{"compound": "SiH4* + I* → SiH3* + HI* on TaSi2(10-12) (Si termination, precovered with 6.5 I per nm²)", "system": "1.53 nm² surface supercell", "method": "harmonic transition-state theory on RPBE//rev-vdW-DF2", "remark": "the surface itself rearranges; an adsorbed state may be short-lived; the layer rearranges into a higher form than its reference, and a lower one may exist; the barrier may be far too high, as the path may not begin at the reactant's lowest pose; the search may have missed a lower arrangement of the layer", "log10 of the backward rate constant in s⁻¹ (300 °C, per site at unit coverages)": 0.8}
{"compound": "HCOOH* → COOH* + H* on Rh(211) precovered with 9.4 CO/nm²", "system": "1.07 nm² surface supercell", "method": "harmonic transition-state theory on optB88-vdW//rev-vdW-DF2", "remark": "the same calculation in rev-vdW-DF2 missed its lab check on clean surfaces' barriers; the layer rearranges into a higher form than its reference, and a lower one may exist; the barrier may be too high, as the path starts above the reactants' lowest state", "log10 of the backward rate constant in s⁻¹ (300 °C, per site at unit coverages)": 6.9}
{"compound": "splitting of CHCC* into CH* + C2* on the mixed silicon/titanium-terminated Ti5Si3(0001) surface", "method": "harmonic transition-state theory on rev-vdW-DF2", "remark": "this method missed its lab check on barriers; the program warned about an electronic state; an adsorbed atom has sunk below the surface", "log10 of the backward rate constant in s⁻¹ (300 °C, per site at unit coverages)": -14.4}
{"compound": "the reaction RuF5* + AlH3* → AlH3F* + RuF4* on Al/Ru-terminated RuAl(110)", "method": "harmonic transition-state theory on rev-vdW-DF2", "remark": "this method missed its lab check on barriers", "log10 of the backward rate constant in s⁻¹ (300 °C, per site at unit coverages)": 0.4}
{"compound": "dissociation of adsorbed HI into adsorbed H and I on Mo(110) with 2.9 preadsorbed (CH3)3CN per nm²", "system": "1.75 nm² surface supercell", "method": "harmonic transition-state theory on RPBE//rev-vdW-DF2", "remark": "the saddle is mainly another motion than the bond's breaking", "log10 of the backward rate constant in s⁻¹ (300 °C, per site at unit coverages)": -9.4}
{"compound": "reaction Ru(CH2CHCHCH2)(PhEt)* → Ru(PhEt)* + CH2CHCHCH2* on Ru(10-11)", "system": "PhEt: ethylbenzene", "method": "harmonic transition-state theory on optB88-vdW//rev-vdW-DF2", "remark": "the same calculation in rev-vdW-DF2 missed its lab check on barriers", "log10 of the backward rate constant in s⁻¹ (300 °C, per site at unit coverages)": 10.4}
{"compound": "the reaction SiH2Cl2* → SiHCl2* + H* on Co/Si-terminated CoSi(100) precovered with 13.7 Si per nm²", "system": "1.17 nm² cell", "method": "harmonic transition-state theory on RPBE//rev-vdW-DF2", "log10 of the backward rate constant in s⁻¹ (300 °C, per site at unit coverages)": -2.4, "log10 of the reaction probability per collision from the gas (300 °C)": -10.5}
{"compound": "the reaction SiH2Cl2* → SiH2Cl* + Cl* on Si-terminated IrSi(011) (axes b < a < c) precovered with 7.6 Si per nm²", "system": "1.57 nm² cell", "method": "harmonic transition-state theory on r2SCAN+rVV10//rev-vdW-DF2", "remark": "the same calculation in rev-vdW-DF2 missed its lab check on clean surfaces' barriers; the surface itself rearranges", "log10 of the backward rate constant in s⁻¹ (300 °C, per site at unit coverages)": -2.0}
{"compound": "dissociation of adsorbed AlFI2 into AlI2* and F* on Al-terminated NiAl(100)", "method": "harmonic transition-state theory on RPBE//rev-vdW-DF2", "remark": "an adsorbate has partly split", "log10 of the backward rate constant in s⁻¹ (300 °C, per site at unit coverages)": 8.9}
{"compound": "the reaction NH3* → NH2* + H* on Ir(211) precovered with 9.1 NH per nm²", "system": "1.09 nm² cell", "method": "harmonic transition-state theory on RPBE//rev-vdW-DF2", "remark": "the layer rearranges into a higher form than its reference, and a lower one may exist", "log10 of the backward rate constant in s⁻¹ (300 °C, per site at unit coverages)": 6.3}
{"compound": "AlH(CH3)2* + CuCl* → AlH(CH3)2Cl* + Cu* over the Al/Cu-terminated (101) face of theta-CuAl2", "method": "harmonic transition-state theory on r2SCAN+rVV10//rev-vdW-DF2", "remark": "the same calculation in rev-vdW-DF2 missed its lab check on barriers; a bond is so stretched that an adsorbate may be little more than its pieces; further bonds break past the saddle", "log10 of the backward rate constant in s⁻¹ (300 °C, per site at unit coverages)": 8.1}
{"compound": "SiHI3* → SiHI2* + I* on the Sc/Si-terminated ScSi(010) surface (lattice constants c < a < b)", "method": "harmonic transition-state theory on r2SCAN+rVV10//rev-vdW-DF2", "remark": "the same calculation in rev-vdW-DF2 missed its lab check on barriers; it probably has a faster way to split; no saddle, as the path falls straight to the products; a reactant or product has no intact minimum", "log10 of the backward rate constant in s⁻¹ (300 °C, per site at unit coverages)": 8.4}
{"compound": "elementary step Hf(CH3)2* + H* → Hf(CH3)* + CH4* on HfSi(210) with Si termination (b < c < a setting)", "method": "harmonic transition-state theory on optB88-vdW//rev-vdW-DF2", "remark": "the same calculation in rev-vdW-DF2 missed its lab check on barriers; the saddle is only one stage's, and another may be higher; DFT didn't follow the whole path", "log10 of the backward rate constant in s⁻¹ (300 °C, per site at unit coverages)": 8.0}
{"compound": "reaction Si3H8* → SiH3SiH2* + SiH3* on Ru/Si-terminated CsCl-type RuSi(110) precovered with 7.2 Cl per nm²", "system": "0.97 nm² surface supercell", "method": "harmonic transition-state theory on r2SCAN+rVV10//rev-vdW-DF2", "remark": "the same calculation in rev-vdW-DF2 missed its lab check on clean surfaces' barriers; the surface itself rearranges; an adsorbate has partly split; the layer rearranges into a higher form than its reference, and a lower one may exist; only an estimate, as no saddle converged", "log10 of the backward rate constant in s⁻¹ (300 °C, per site at unit coverages)": 7.2}
{"compound": "loss of one O atom from adsorbed CH3C(O)CC(CH3)O to the Co/Si-terminated CoSi2(110) surface, leaving CH3CCC(CH3)O* and O*", "method": "harmonic transition-state theory on RPBE//rev-vdW-DF2", "log10 of the backward rate constant in s⁻¹ (300 °C, per site at unit coverages)": -1.3}
{"compound": "reaction Al(iPr-amd)(C2H5)2* → Al(iPr-amd)(C2H5)* + C2H5* on Al/Cu-terminated η2-CuAl(001) (axes b < c < a)", "system": "iPr-amd: N,N'-diisopropylacetamidinate", "method": "harmonic transition-state theory on RPBE//rev-vdW-DF2", "remark": "the barrier may be too low, as DFT didn't follow the whole path", "log10 of the backward rate constant in s⁻¹ (300 °C, per site at unit coverages)": 0.8, "log10 of the reaction probability per collision from the gas (300 °C)": -21.1}
{"compound": "the reaction TaCp2(NH)* → TaCp2N* + H* on N-terminated ε-TaN(10-11)", "method": "harmonic transition-state theory on rev-vdW-DF2", "remark": "this method missed its lab check on barriers; an adsorbate's ring lies on the surface, and has nearly left its metal", "log10 of the backward rate constant in s⁻¹ (300 °C, per site at unit coverages)": -4.7}
{"compound": "H2* → 2 H* on Si-terminated WSi2(112) (tetragonal phase) at 9.6 Cl nm⁻² precoverage", "system": "1.24 nm² surface supercell", "method": "harmonic transition-state theory on rev-vdW-DF2", "remark": "this method missed its lab check on clean surfaces' barriers; the surface itself rearranges; the layer rearranges into a lower form than its reference; the barrier may be far too high, as the path may not begin at the reactant's lowest pose; the saddle has no imaginary mode on a rigid slab; counts from the reactant's rearranged layer; the search may have missed a lower arrangement of the layer; may include a further rebuilding of the surface; DFT didn't follow the whole path", "log10 of the backward rate constant in s⁻¹ (300 °C, per site at unit coverages)": 6.6}
{"compound": "decomposition of SiBrCl3* into SiBrCl2* and Cl* over Si/Ti-terminated TiSi2(131) in the C54 phase (lattice constants ordered a < b < c)", "method": "harmonic transition-state theory on RPBE//rev-vdW-DF2", "log10 of the backward rate constant in s⁻¹ (300 °C, per site at unit coverages)": -8.1, "log10 of the reaction probability per collision from the gas (300 °C)": -5.3}
{"compound": "the reaction SiH2I2* → SiH2I* + I* on Si-terminated tetragonal MoSi2(112) precovered with 19.4 Mo per nm²", "system": "1.24 nm² cell", "method": "harmonic transition-state theory on rev-vdW-DF2", "remark": "this method missed its lab check on clean surfaces' barriers; the surface itself rearranges; the layer rearranges into a lower form than its reference; an adsorbed state may be short-lived; the path may rise further; only an estimate, as no saddle converged; may be too fast, as any rise to the separated fragments isn't counted; a reactant or product has no intact minimum; further bonds break past the saddle", "log10 of the backward rate constant in s⁻¹ (300 °C, per site at unit coverages)": -21.6}
{"compound": "reaction HCl* → Cl* + H* on Al/Ir-terminated IrAl(110) precovered with 7.8 Cl per nm²", "system": "1.02 nm² surface supercell", "method": "harmonic transition-state theory on rev-vdW-DF2", "remark": "this method missed its lab check on clean surfaces' barriers; the layer rearranges into a higher form than its reference, and a lower one may exist; the barrier may be too high, as the path starts above the reactants' lowest state", "log10 of the backward rate constant in s⁻¹ (300 °C, per site at unit coverages)": 6.8}
{"compound": "reaction Si2H6* → 2 SiH3* on Ni-terminated δ-Ni2Si(100) (axes b < a < c) precovered with 2.9 PF3 per nm²", "system": "1.05 nm² surface supercell", "method": "harmonic transition-state theory on r2SCAN+rVV10//rev-vdW-DF2", "remark": "the same calculation in rev-vdW-DF2 missed its lab check on clean surfaces' barriers; the layer rearranges into a higher form than its reference, and a lower one may exist; the barrier may be too high, as the path starts above the reactants' lowest state; the saddle has no imaginary mode on a rigid slab; the barrier may be too low, as DFT didn't follow the whole path; an earlier saddle may be higher", "log10 of the backward rate constant in s⁻¹ (300 °C, per site at unit coverages)": -0.7}
{"compound": "surface reaction AlHCl2_ads → AlHCl_ads + Cl_ads on single-crystal Co(0001)", "method": "harmonic transition-state theory on r2SCAN+rVV10//rev-vdW-DF2", "remark": "the same calculation in rev-vdW-DF2 missed its lab check on barriers; the saddle has no imaginary mode on a rigid slab", "log10 of the backward rate constant in s⁻¹ (300 °C, per site at unit coverages)": 11.1}
{"compound": "the reaction Pt(CH3)3(Cp)* → Pt(cyclo[CCHCHCHCH])(CH3)3* + H* on Pt(111)", "method": "harmonic transition-state theory on rev-vdW-DF2", "remark": "this method missed its lab check on barriers; an adsorbate's ring lies on the surface, and has nearly left its metal; a pose with a barely broken bond is lower; the barrier may be too low, as DFT didn't follow the whole path", "log10 of the backward rate constant in s⁻¹ (300 °C, per site at unit coverages)": -5.4}